[PBE0-D3(BJ)/SMD//B3LYP-D4] water attack on cluster-modeled SiO2 (SiF3-OSi(OH)3) with Si-O bond rupture in aqueous solution, model with 3 extra explicit waters, reacting associatively in pure water (remark: this method missed its lab check; the change with temperature is unreliable): log10 of the Eyring rate per bond in s⁻¹ (80 °C, in pure water) = 7.1, log10 of the Eyring rate per bond in s⁻¹ (160 °C, in pure water) = 6.5
[DFT (r2SCAN)] zinc-blende Si0.5Ge0.5, Sb-F pair (Sb_Si–F_i), ordered alloy, ground-state structure in each charge state (remark: not checked against measurements): lowest principal value of the elastic dipole (positive if it expands the crystal) (charge 0) = 8.0 eV, middle principal value of the elastic dipole (positive if it expands the crystal) (charge 0) = 10.6 eV, highest principal value of the elastic dipole (positive if it expands the crystal) (charge 0) = 11.6 eV
[r²SCAN-D4//ωB97X-D3(BJ)] gaseous Pt(MeCp)Me2, name: dimethyl(methylcyclopentadienyl)platinum (remark: not checked against measurements): vertical ionization energy = 6.80 eV, adiabatic ionization energy = 6.61 eV, vertical electron affinity = 0.97 eV, adiabatic electron affinity = 1.50 eV, anion vertical detachment energy = 2.03 eV
[rev-vdW-DF2] SiI3N(C(CH3)(NCH(CH3)2))(CH(CH3)2)* on Ni/Si-terminated NiSi(111) (remark: a lower, chelated state may have been missed): shortest bond from adsorbate N to surface Si = 1.99 Å, longest C-C bond length within the adsorbate = 1.53 Å, longest C-N bond length within the adsorbate = 1.52 Å, N-Si bond length within the adsorbate = 1.73 Å, longest Si-I bond length within the adsorbate = 2.47 Å
[rev-vdW-DF2] Nb(CO)3/NbSi2(10-12) (Si-terminated) (remark: this method missed its lab check): formation energy (against Nb(s), CH4(g), H2O(g) and H2(g)) = 3.96 eV
[scalar-relativistic ωB97M-V] an isolated pair of neutral Fe and Lu atoms, lowest electronic state found, spin-unrestricted (remark: unlike r2SCAN's): net number of unpaired spins (0.3 Å apart) = 1, net number of unpaired spins (2 Å apart) = 3
[LDA on r²SCAN geometries] ZnO [P63mc], I2 stacking fault on (0001), with 2×10²⁰ free electrons per cm³ (remark: not checked against measurements): fault energy = 49.0 mJ/m²
[r²SCAN+rVV10] clean Ru(0001) surface, reaction HfCp2Cl2 → C10H9Cl2Hf* + H* (by C-H scission; HfCp2Cl2 = dichlorobis(cyclopentadienyl)hafnium) at a full inhibitor layer of (dimethylamino)trimethylsilane (bound by SiMe3(NMe2) → SiC5H14N* + ½ H2; 1.9 per nm²), supercell area of 1.57 nm² (remark: not checked against measurements; an unconfirmed saddle; the inhibitors move aside, over an unknown barrier): transition-state energy (relative to the separated reactants) = -0.39 eV, activation barrier (from the adsorbed state) = 0.19 eV, shift of the transition-state energy by the inhibitor (inhibited less uninhibited surface, each at its best site) = 1.72 eV
[r²SCAN+rVV10] clean Mo(110) surface, surface Mo atom (bonded to H and 10 Mo, and to Hf of the adsorbate; 0.1 Å above the adsorbate-free surface's top heavy atom) beside reacted HfCp2Me2 (split into C11H13Hf (on Mo) and CH3 (on Mo)), areal coverage of 0.89 per square nanometer (remark: other products may be lower): bond length Mo-H = 1.98 Å, shortest bond length Mo-Mo = 2.66 Å, longest bond length Mo-Mo = 3.18 Å, bond length Mo-Hf (to the adsorbate) = 3.40 Å
[B3LYP-D4/C-PCM with no outer waters] SbF5²⁻ (aq), spin singlet, distorted square-pyramidal coordination: zero-point energy = 17.8 kJ/mol, coordination number of Sb = 5
[ωB97M-V//r²SCAN+rVV10] (10-10) facet of LaCl3, reaction La(THF)* + 3 Cl* → La vacancy + LaCl3(THF)(g) at a top La atom (originally bonded to 8 Cl), cell area 1.96 nm² (remark: not checked against measurements): desorption energy of the etch product = 5.40 eV
[rev-vdW-DF2//r²SCAN+rVV10] (111) face of silicon capped with hydrogen atoms, reaction GaCl3(g) + H* → GaCl2* + HCl(g) (exchange with a surface group; the two bonds swap partners) at a surface Si atom, surface supercell of 1.15 nm² (remark: not checked against measurements): activation barrier (from the adsorbed state) = 1.25 eV, transition-state energy (relative to the separated reactants) = 0.71 eV, reverse barrier (from the adsorbed products) = 0.86 eV, overall barrier (largest rise from any state to a later one, desorption included) = 1.25 eV
[r²SCAN+rVV10//rev-vdW-DF2] adsorbed NH on Rh(111) with preadsorbed C at 4.0 atoms/nm², A = 1.01 nm² (remark: the same calculation in rev-vdW-DF2 missed its lab check on clean surfaces; the layer rearranges into a higher form than its reference, and a lower one may exist; the slab's lower magnetic state isn't used): formation energy (against NH3(g) and H2(g)) = 0.08 eV, change in adsorption energy from the clean surface (positive if weaker) = 0.36 eV
[scalar-relativistic Hartree-Fock] an isolated pair of neutral Ar and I atoms, lowest electronic state found, head-on collision, by centre-of-mass energy (remark: not checked against measurements): distance of closest approach (at 1000 eV) = 0.602 Å, distance of closest approach (at 3000 eV) = 0.4054 Å
[PBE0-D3(BJ)/SMD//B3LYP-D4] Si–O bond cleavage in SiF3-OSi(OH)3 (a cluster model of SiO2) by aqueous NH2OH attacking through its O atom, 3 additional explicit H₂O, etchant at 1 mol L⁻¹, associative reaction path (remark: this method missed its lab check; a lower path may exist): Gibbs energy barrier at 25 °C (largest rise from the reactants or any minimum reached first) = 48.0 kJ/mol, log10 of the Eyring rate per bond in s⁻¹ (25 °C, 1 mol/L of etchant) = 4.4
[harmonic transition-state theory on RPBE//rev-vdW-DF2] SiH2SiH2(ads) → 2 SiH2(ads) on Mo3Si(110) with Si termination (remark: a lower path, on which other bonds change too, may exist): log10 of the forward rate constant in s⁻¹ (200 °C) = 4.2, log10 of the forward rate constant in s⁻¹ (300 °C) = 5.6, log10 of the forward rate constant in s⁻¹ (400 °C) = 6.6, log10 of the backward rate constant in s⁻¹ (300 °C, per site at unit coverages) = 5.0
[DFT (r2SCAN)] low quartz (SiO2), B-vacancy pair (B_Si–V_O), charge 0, C1 symmetry, local vibrational mode: the 2nd highest of 4 (remark: its lab check passed, but had no case like this): isotope shift of the harmonic wavenumber (¹⁰B in place of ¹¹B at the defect's B) = 36.6 cm-1
[r²SCAN+rVV10 + spin-orbit coupling] interstitial atom of Si sitting inside the free-standing MoSi2N4 monolayer (remark: the same atoms are lower as another defect; such values missed their lab check): transition level above valence band (+1/0) = 0.37 eV, transition level below conduction band (+1/0) = 1.53 eV, transition level relative to the vacuum level (+1/0) = -5.11 eV, transition level above valence band (0/-1) = 2.11 eV, transition level below conduction band (0/-1) = -0.21 eV, transition level relative to the vacuum level (0/-1) = -3.36 eV
[TASK on r²SCAN geometries] β-Ga2O3 (C2/m) with Sn on 8.33% of the Ga sites (3.2×10²¹ cm⁻³), periodic array of neutral dopants, site beside 6 O, at the undoped r2SCAN lattice, site symmetry m, no spin-orbit coupling (remark: not checked against measurements): calculated band gap of the undoped host = 4.060 eV
[rev-vdW-DF2 with HSE06 band edges] h-BN, Cr substituting for B, using elemental reference phases for the atomic chemical potentials (remark: not converged with the cell's size; not checked against measurements): formation energy with Fermi level in mid gap = 5.14 eV, most stable charge with Fermi level in mid gap = 0.00 e
[DFT (r2SCAN)] hydrogen interstitial (H_i) in a-In-Ga-Zn-O with In:Ga:Zn = 4:2:3, site-averaged, Fermi level at the conduction band minimum (n-type limit), ½H2 reference (remark: a learned potential made the glass; not checked against measurements): formation energy (charge +1) = -0.98 eV, formation energy (charge -1, counting only the hydride at -1) = 1.35 eV
[DFT (PBEsol)] perovskite-phase CaTiO3 with La occupying 2 of the Ca sites and Al occupying 2 of the Ti sites in 8 formula units, SG P1, 1 SQS cell, unstressed, pc axes a ≤ b ≤ c (remark: not checked against measurements; the perovskite cell's tilts and polarity may come from its cation order; includes local shifts around the defects): mean polar displacement of Ti along a = 0.005 Å, mean polar displacement of Ti along b = 0.021 Å, mean polar displacement of Ti along c = 0.034 Å
[HSE06 on r²SCAN geometries] amorphous InGaZnO4 quenched at 3 K/ps, O atom (bonded to 2 In and 2 Zn at 2.04 to 2.22 Å), quenched, defect-free, sample ID 3 (remark: such values missed their lab check; a learned potential made the glass; the sign means little, as η is near 1): quadrupole coupling C_Q of ¹⁷O = -1.78 MHz
[transition-state theory with Eckart tunneling on PW6B95-D3(BJ)//ωB97X-D3(BJ)] homogeneous gas reaction WO2Cl2 + H → WO2Cl + HCl (abstraction by H) (remark: not checked against measurements; strong spin-orbit coupling is left out): log10 of the rate constant in cm³ molecule⁻¹ s⁻¹ (100 °C, high-pressure limit) = -12.8, log10 of the rate constant in cm³ molecule⁻¹ s⁻¹ (200 °C, high-pressure limit) = -12.3, log10 of the rate constant in cm³ molecule⁻¹ s⁻¹ (300 °C, high-pressure limit) = -12.0, log10 of the rate constant in cm³ molecule⁻¹ s⁻¹ (400 °C, high-pressure limit) = -11.7
[DD-PBE0 on HSE06 geometries] cubic MgO (magnesium oxide) [Fm-3m], magnesium divacancy (V_Mg–V_Mg), charge -2, spin 1, about D2h symmetry, nucleus: O with 5 Mg at 2.01 to 2.06 Å, 3.16 Å from the atom with the most spin, mean of 4 alike: isotropic ¹⁷O hyperfine coupling a = -1.75 MHz, axial ¹⁷O hyperfine coupling b (A∥ = a + 2b) = -1.49 MHz, quadrupole coupling eQVzz/h of ¹⁷O = 1.04 MHz, net spin on the atom (in its Voronoi cell) = 0.018 electrons
[B2GP-PLYP-D3(BJ)//ωB97X-D3(BJ)] gas-phase dissociative electron attachment e⁻ + GeMe3(CH2tBu) → GeMe2(CH2tBu)⁻ + CH3 (remark: not checked against measurements): thermochemical threshold energy at 0 K = 2.07 eV
[RPBE//rev-vdW-DF2] step Si3H8* + Br* → SiH3SiH2SiH2* + HBr* on the Si-terminated (112) facet of the tetragonal phase of MoSi2: activation barrier from the separately adsorbed reactants = 1.54 eV
[DFT (r2SCAN)] wurtzite GaN, Ga on the N site, defect charge of -2: Bader charge of Ga (one atom 0.0 Å from the defect's centre) = -0.58 e, Bader charge of Ga (mean over 4 atoms 2.2 Å from the defect's centre) = 1.09 e, Bader charge of Ga (one atom 3.1 Å from the defect's centre) = 1.62 e, Bader charge of N (mean over 10 atoms 3.3 Å from the defect's centre) = -1.61 e
[B2GP-PLYP-D3(BJ)//ωB97X-D3(BJ)] gas-phase dissociative ionization e⁻ + GeCl4(py) → GeCl4 + pyridine⁺ + 2 e⁻, py: pyridine (remark: not checked against measurements): thermochemical threshold energy at 0 K = 9.34 eV
[LAK + Boltzmann transport with a constant mean free path] cubic intermetallic TaBe2 [Fd-3m], r2SCAN-optimized geometry (remark: the same calculation in r2SCAN missed its lab check; the mean Hall coefficient's sign depends on the scattering that is assumed): ordinary weak-field Hall coefficient at 295 K (negative if electron-like) = -0.326 ×10⁻¹⁰ m³/C
[LAK on r²SCAN+rVV10 geometries] hexagonal 2H-MoSe2 (P63/mmc) with Mo sites 3.12% occupied by Nb (5.0×10²⁰ dopants/cm³), ordered uncharged dopants in a bulk layered crystal, r2SCAN+rVV10-optimized lattice of the undoped material, spin-orbit effects ignored (remark: not checked against measurements): band velocity relative to the undoped band's (corrected for the array's band folding, at the Fermi surface) = 0.96, spectral weight kept by the unfolded band (at the Fermi surface) = 80 %, share of the band on Nb (at the Fermi surface) = 5.6 %, share of the band on the replaced atom before doping (at the Fermi surface) = 2.2 %
[B2GP-PLYP-D3(BJ)//ωB97X-D3(BJ)] gas-phase dissociative electron attachment e⁻ + AlMe2(OSiH3) → AlMe2⁻ + SiH3O (remark: not checked against measurements): thermochemical threshold energy at 0 K = 5.16 eV